zinc metagermanate [Amm2, orthorhombic] (+0.8% uniaxial strain along [010]) was studied in PBEsol, where its lowest optical phonon at the zone centre (negative if imaginary) equals 55.80 cm⁻¹, its mean electronic relative permittivity equals 3.438 and its long-wavelength refractive index (mean over directions) equals 1.854.